Computed values

Compound & Symmetry & Method & Volume per atom [Å^3/atom] \\
\hline
MgHfIrIn & F-43m & SCAN & 17.6 \\
CsMgAgS$_{2}$ & Cmme, No. 67 & PET-OMAD-S+D3(BJ) (machine-learned potential) & 24.5 \\
Mg2ZnTe3 & P63/mcm & PBEsol+U & 26.9 \\
Gd$_{3}$Ag$_{2}$Al & P4/mmm, No. 123 & HSE06 & 24.8 \\
Sc$_{6}$Sn$_{2}$O & P$\bar{3}$m1, No. 164 & MACE-MPA-0 (machine-learned potential) & 20.1 \\
Na$_{6}$OS$_{2}$ & P$\bar{3}$m1, No. 164 & HSE06 & 18.4 \\
WNb2Al & P4/mmm & WC & 16.6 \\
Ca3HfZr2Sb6 & Cm & PBEsol & 27.5 \\